Computed values

PET-OMat-S (machine-learned potential) gives Ru5Rh (space group C2/m) (biaxially strained by +1.6% in the (001) plane) an energy relative to the unstrained structure of 13.78 meV atom⁻¹ and a mean in-plane stress (negative in compression) of 9.578 GPa.
PET-OMat-S+D3(BJ) (machine-learned potential) predicts that In2Ga3P4As (space group Imm2) (biaxially strained by +0.8% in the (010) plane) has an energy relative to the unstrained structure of 1.376 meV atom⁻¹ and a mean in-plane stress (negative in compression) of 1.172 GPa.
DFT-PBEsol predicts that wurtzite CdS (uniaxial strain ∥ [11-20]: +3%, transverse dimensions constant) has an energy relative to the unstrained structure of 5.371 meV atom⁻¹ and a σ_uniaxial (tensile > 0) of 2.514 GPa.
DFT-PBEsol predicts that CdZn2O3 (space group I-4m2) (biaxially strained by +1.5% in the (001) plane) has an energy relative to the unstrained structure of 1.264 meV atom⁻¹ and a mean in-plane stress (negative in compression) of 1.042 GPa.
DFT-PBEsol gives hunchunite (Au2Pb) (biaxially strained by +0.8% in the (001) plane) (remark: doubtful: the k-mesh, or the interpolation on it, may be too coarse) an energy relative to the unstrained structure of 1.003 meV atom⁻¹ and a mean in-plane stress (negative in compression) of 0.969 GPa.
PET-OMAD-S (machine-learned potential) predicts that PdAuSn8 (space group C222) (biaxially strained by +1.5% in the (100) plane) has an energy relative to the unstrained structure of 3.113 meV atom⁻¹ and a mean in-plane stress (negative in compression) of 1.312 GPa.
PET-MAD-S 1.6 (machine-learned potential) gives orthorhombic perovskite RbNbO3 (ε_biax = +2% in the (001) plane, all other strains zero) an energy relative to the unstrained structure of 9.579 meV atom⁻¹ and a mean in-plane stress (negative in compression) of 5.263 GPa.
SevenNet-0 (machine-learned potential) gives LaLuO3 (space group P3m1) (biaxially strained by -1.6% in the (0001) plane) an energy relative to the unstrained structure of 6.279 meV atom⁻¹ and a mean in-plane stress (negative in compression) of -4.358 GPa.
PW91 gives Zn2SSe (space group R3m) (under uniaxial strain of -1.2% in the [0001] direction) an energy relative to the unstrained structure of 1.040 meV atom⁻¹ and a σ_uniaxial (tensile > 0) of -1.238 GPa.
PET-OMAD-S (machine-learned potential) gives Hg6ZnSeTe6 (space group R3m) (biaxially strained by -1% in the (0001) plane) an energy relative to the unstrained structure of 1.476 meV atom⁻¹ and a mean in-plane stress (negative in compression) of -0.715 GPa.
DFT-PBEsol predicts that cubic spinel AgIn5S8 (space group F-43m) (biaxially strained by -1% in the (001) plane) has an energy relative to the unstrained structure of 0.816 meV atom⁻¹ and a mean in-plane stress (negative in compression) of -0.561 GPa.
PBEsol+D3 predicts that MgZnO2 (space group R-3m) (+2% uniaxial strain along [0001]) has an energy relative to the unstrained structure of 3.383 meV atom⁻¹ and a σ_uniaxial (tensile > 0) of 5.721 GPa.
DFT-PBE predicts that PbSbAsO6 (space group P312) (biaxially strained by -1% in the (0001) plane) has an energy relative to the unstrained structure of 2.719 meV atom⁻¹ and a mean in-plane stress (negative in compression) of -2.879 GPa.
revTPSS predicts that Al2O3 (space group R3m) (-0.75% biaxial strain in the (0001) plane) has an energy relative to the unstrained structure of 2.012 meV atom⁻¹ and a mean in-plane stress (negative in compression) of -4.364 GPa.
MEAM (force field) predicts that PdCo (space group P-3m1) (biaxially strained by -3% in the (0001) plane) (remark: not the ground state) has an energy relative to the unstrained structure of 29.79 meV atom⁻¹ and a mean in-plane stress (negative in compression) of -13.30 GPa.
EAM (force field) gives WMo (space group Cmme) (ε_biax = +1.6% in the (001) plane, all other strains zero) an energy relative to the unstrained structure of 16.13 meV atom⁻¹ and a mean in-plane stress (negative in compression) of 9.806 GPa.